DFT results

PBEsol run on Cl1 O1 Pu1(100) slab (space group P4/nmm), 7.9 Å thick layer (remark: doubtful) finished: electron work function = 3.38 eV